Formula	Space group	Case	Theory	Remark	Result	measured
Ta2Co3Au2	R-3m	(0001) surface, 19.9 Å film	HSE	doubtful: the cells may be in different spin or electronic states, so their differences needn't come from the stated change	D(E) averaged from about 0.2 eV below to about 0.2 eV above E_F 0.435 states/eV per atom	-
Ba2Ag3ZnAl4	P-4m2	neutral Al vacancy (site 1 of 3), 30-atom cell	BEEF-vdW	-	D(E) averaged from about 0.4 eV below to about 0.4 eV above E_F 0.609 states/eV per atom	-
Li3RuO4	P2/c	O-site Cl (Cl_O) (next to 5 Li and 1 Ru), sublattice concentration 1/16	GGA-PBEsol	-	calculated E_LUMO − E_HOMO 0.183 eV	-
ZnTa2O6	P42/mnm	-	GW (G0W0@r²SCAN)	-	calculated direct band gap 4.423 eV	ZnTa2O6 (Pbcn): band gap 4.36 eV
YAu2	I4/mmm	Zn substituting for Au, 1 in 18	GGA-PBEsol	-	substitution energy 0.8 eV	-
CoPdNi2	I-4m2	-	EAM (force field)	-	stiffness matrix element C44 86.38 GPa; Poisson's ratio ν_H in the Hill approximation 0.341; aggregate compressional wave velocity V_P 4.937 km s⁻¹; polycrystalline transverse sound velocity 2.423 km s⁻¹; θ_D from the mean sound velocity 352.8 K	-
ScSe	P63/mmc	neutral Se vacancy (site 1 of 2), 32-atom cell	HISS	-	D(E) averaged from about 0.4 eV below to about 0.4 eV above E_F 0.382 states/eV per atom	-
CaRuP	P4/nmm	-	HSE	-	calculated bandgap energy 0.0 eV	-
InGa4As2Sb3	R3m	-	r²SCAN	-	D(E) averaged from about 0.2 eV below to about 0.2 eV above E_F 0.023 states/eV per atom	-
HfVS2Te2	P2/m	Te-site As (As_Te), sublattice concentration 1/8	r²SCAN+D3(BJ)	-	D(E) averaged from about 0.4 eV below to about 0.4 eV above E_F 0.461 states/eV per atom; spin polarization near E_F 54.90 %; net spin magnetisation per cell 4.82 Bohr magnetons; max. atomic spin moment m_s 1.488 Bohr magnetons	-
CaAgTeF	P4/nmm	-	r²SCAN	doubtful	orientationally averaged effective hole mass (harmonic average) 0.502 m₀	-
BiSeBr	-	neutral Bi-on-Br antisite defect (Bi_Br) in a sheet, 36-atom supercell	sX-LDA	doubtful	EA 5.2 eV	-
Mg2LaAs2 (11-20)	P-3m1	thickness t = 10.9 Å	r²SCAN	-	E_surf 0.9 J/m^2	-
Hf4TaMo3Nb4	I4mm	-	TM	-	calculated bandgap energy 0.0 eV	-
Ta3NbPt4Si4	Pm	-	PET-OMat-S (machine-learned potential)	-	arithmetic mean of the Voigt and Reuss shear moduli 85.24 GPa; modulus of elasticity (Hill average) 226.2 GPa; highest Gamma-point phonon wavenumber of the calculated cell 422.7 cm-1; energy relative to the composition-weighted average of NbPtSi and TaPtSi in their Pnma forms -1.837 meV per atom; Poisson's ratio ν_H in the Hill approximation 0.327; aggregate compressional wave velocity V_P 4.899 km s⁻¹	-
TaSi2C3	Cmc21	-	GGA-PBEsol	-	D(E) averaged from about 0.4 eV below to about 0.4 eV above E_F 0.264 states/eV per atom	-
LaNiCuSi2	I-4m2	(100) surface, 4.1 Å film	HSE	-	electron work function 3.5 eV	-
SrLaNiO4	I4mm	(100) surface, 3.8 Å film	HSE	-	max. atomic spin moment m_s 0.901 Bohr magnetons	-
LiZrSe2	-	thin (11-20)-oriented layer, about 11 Å thick, with sulfur in place of the outermost selenium	GGA-PBEsol	-	average nearest-neighbor distance 2.551 Å; vertical distance between the top and bottom atoms 9.273 Å; distance from a substituent to the closest unsubstituted atom of the slab 2.444 Å	-
Y2ZnIn (1 1 0)	Fm-3m	thickness t = 5.1 Å	r²SCAN	-	D(E) averaged from about 0.2 eV below to about 0.2 eV above E_F 0.949 states/eV per atom	-
ZrMoGe (0 0 1)	Pnma	thickness t = 12.4 Å	PET-OMat-S (machine-learned potential)	-	E_surf 2.1 J/m^2	-
Mg2PN3	Cmc21	Mn substituting for P, 1 in 6	GGA-PBEsol	-	net spin magnetisation per cell 2 Bohr magnetons; max. atomic spin moment m_s 1.664 Bohr magnetons	-
CuNiIrS4	Imma	neutral interstitial Cu (Cu_i), relative to the pure elements, supercell of 28 atoms	GGA-PBEsol	-	E_form 0.9 eV	-
CaIrPtSi2	P4/nmm	neutral Pt-on-Ir antisite defect (Pt_Ir), 30-atom supercell	rMS-RPBEl	-	D(E) averaged from about 0.4 eV below to about 0.4 eV above E_F 0.343 states/eV per atom	-
Ta3W2Mo2P7	P3m1	neutral B interstitial, 42-atom cell, from the pure elements	r²SCAN+SOC	-	E_form 2.0 eV	-
Cs3Rb2AuBi2 (10-10)	R-3m	thickness t = 9.1 Å	optB88-vdW	-	electron work function 2.1 eV	-
ScAs	-	(001) film, about 14 Å thick	N12-SX	-	electron work function 4.2 eV	-
Rb2MnCu2Te4	-	thin (110)-oriented layer, ~8 Å thick, indexed on the ordered crystal's axes	LDA	doubtful	D(E) averaged from about 0.2 eV below to about 0.2 eV above E_F 0.308 states/eV per atom; spin polarization near E_F 55.01 %	-
stannite Cu2HgSiTe4	I-42m	Ag substituting for Hg, 1 in 5	LDA	-	calculated E_LUMO − E_HOMO 0.000 eV	-
MgHfBi	I4/mmm	Hf-site Zr (Zr_Hf), sublattice concentration 1/10	GGA-PBEsol	-	D(E) averaged from about 0.4 eV below to about 0.4 eV above E_F 0.445 states/eV per atom	-
Rb2PtH4	P42/mnm	-	HSE	-	calculated largest spacing between adjacent energy levels near the Fermi level 4.467 eV; calculated E_LUMO − E_HOMO 4.467 eV	-
CsMgAgS2	Cmme	neutral Mg vacancy (V_Mg), 30-atom supercell	r²SCAN	-	avg. 1NN radial relaxation around the defect (+ outward, − inward) 0.116 Å; maximum host-atom displacement Δr_max 0.212 Å	-